DFT results

DFT-PBEsol predicts that hexagonal cobalt metal (Co) [P63/mmc] (under uniaxial compression along [10-10], all other stress components relaxed) has an interatomic distance of the Co-Co neighbours stretched most by the load at 0% strain in compression of 2.458 Å, an interatomic distance of the Co-Co neighbours stretched most by the load at 0.8% strain in compression of 2.466 Å, an interatomic distance of the Co-Co neighbours stretched most by the load at 2% strain in compression of 2.480 Å, an interatomic distance of the Co-Co neighbours stretched most by the load at 4% strain in compression of 2.509 Å, an interatomic distance of the Co-Co neighbours stretched most by the load at 6% strain in compression of 2.547 Å and an interatomic distance of the Co-Co neighbours stretched most by the load at 8% strain in compression of 2.608 Å.
optB88-vdW//rev-vdW-DF2 predicts that atomic H adsorbed on Ir(111) precovered with 7.8 F per nm² (1.03 nm² cell) (remark: the same calculation in rev-vdW-DF2 missed its lab check on clean surfaces) has a formation energy w.r.t. H2 gas of -0.43 eV and a change in adsorbate binding energy from the clean surface (positive = weakened, negative = strengthened) of 0.04 eV.
r²SCAN+rVV10//rev-vdW-DF2 gives CH3CCCCH3(ads) → CH3CC(ads) + CH3C(ads) on mixed-terminated (Al/Ni) NiAl(110) (remark: the same calculation in rev-vdW-DF2 missed its lab check) an E_TS − E_IS, with the adsorbed reactant as initial state of 1.31 eV.
r²SCAN+rVV10 predicts that the etch reaction CoCl2(s) + 2 CH3OH(g) → Co(OCH3)2(g) + 2 HCl(g) of solid CoCl2 [R-3m] has a total reaction energy per atom removed of 3.74 eV.
PBEsol ΔSCF on r²SCAN+rVV10 geometries predicts that a surface P atom (bonded to 3 In, and to Si of the adsorbate; 0.3 Å below the adsorbate-free surface's top heavy atom) beside the adsorbed product of the step SiMe3(NMe2) → SiMe3* + NMe2* on bare InP(110) (coverage 0.68 per nm²) (remark: its lab check passed, but had no case like this; the product may have lower forms) has a P 2p3/2 BE (vs. E_vac of the adsorbate-free surface, one-point calibration to experiment) of 133.72 eV and a ΔE_B(P 2p3/2) relative to the substrate line of 0.21 eV.
r²SCAN+rVV10 gives the reaction PH2(tBu) → PH(tBu)* + H* (PH2(tBu) = (tert-butyl)phosphine) on bare Si0.5Ge0.5(100), with buckled dimers (p(2×2)) (1.22 nm² cell) (remark: one random arrangement of the alloy) a d_P-Si (new bond, product state) of 2.26 Å and a d_H-Ge (new bond, product state) of 1.54 Å.
r²SCAN+rVV10//rev-vdW-DF2 predicts that the decomposition of adsorbed Al(N(CH3)2)(acac) to adsorbed Al(acac) and N(CH3)2 fragments on RhAl(110) with Al/Rh termination (acac: acetylacetonate) (remark: the same calculation in rev-vdW-DF2 missed its lab check) has an E_TS − E_IS, with the adsorbed reactant as initial state of 1.16 eV.
DFT-PBEsol gives the band of the O-H stretch of OH bonded to two Al (the lower in wavenumber of 2 such; one mode per cell) at the reacting site before the step O-H* + MoCl5 → O-MoCl4* + HCl on α-Al2O3(0001) (hydroxylated, bridging OH: 15.3 nm⁻²) (computational cell 1.4 nm² in area) (remark: not checked against measurements) an I_IR per cell (E ⊥ surface) of 6.7 km/mol.
r²SCAN+rVV10 predicts that a free-standing HfO2 slab (parent phase: polar orthorhombic Pca21, orientation: (111), cation layers: 5) (P along c, 1 F⁻ adsorbed on the P+ surface and 1 F substituting for O on the P− surface per 45 Å²) (remark: not checked against measurements) has a layer-averaged cation Bader charge (cation layer 1, numbered from the positive face of the polarisation) of 2.65 e, a layer-averaged cation Bader charge (cation layer 2, numbered from the positive face of the polarisation) of 2.66 e, a layer-averaged cation Bader charge (cation layer 3, numbered from the positive face of the polarisation) of 2.66 e, a layer-averaged cation Bader charge (cation layer 4, numbered from the positive face of the polarisation) of 2.67 e and a layer-averaged cation Bader charge (cation layer 5, numbered from the positive face of the polarisation) of 2.65 e.
HISS predicts that Pt_i in alpha-quartz silicon(IV) oxide [P3221] (N↑ − N↓ equivalent to 0 μB at q = 0 and 1 μB at q = -1) (remark: one charge is never the lowest (negative U); one vibration describes it poorly; from an extrapolated curve; such barriers missed their lab check, and real ones can be far lower) has a classical electron-capture energy barrier from the crossing of the configuration-coordinate curves, initial charge 0 of 0.06 eV and an E_b (Marcus), electron capture, q = 0 of 0.03 eV.
LAK on r²SCAN geometries gives a Ga atom (neighbours O at 1.92, 1.94, 1.96, 2.01 and 2.02 Å; nearest metal Ga at 3.00 Å; 3.81 Å from the defect) at an O vacancy (charge +1; the missing O was bonded to 2 Ga and 1 Zn; nearest metals Ga at 1.6 Å, Ga at 1.7 Å, Zn at 2.2 Å, Ga at 2.9 Å and Ga at 3.2 Å) in amorphous Ga-Zn oxide (Ga:Zn = 5:1) (remark: not checked against measurements; a learned potential made the glass; the isotropic part lacks core polarization; this form is never the stable one in HSE06) an isotropic ⁶⁹Ga hyperfine interaction A_iso of 63.0 MHz, a ⁶⁹Ga principal hyperfine coupling (smallest in magnitude) of 59.9 MHz, a gallium-69 principal hyperfine parameter A of intermediate magnitude of 60.7 MHz and a ⁶⁹Ga hyperfine tensor eigenvalue of greatest magnitude of 68.5 MHz.
DFT-r2SCAN gives interstitial C in YAl3N4 [Cm] (an ordered alloy) (remark: the spin is unsure; a lower state may be missing) an unpaired electron number in the q = +4 state of 0.0, an unpaired electron number in the q = +2 state of 0.0, an unpaired electron number in the q = +1 state of 1, an unpaired electron number in the q = 0 state of 2, an unpaired electron number in the q = -1 state of 1 and an unpaired electron number in the q = -2 state of 0.0.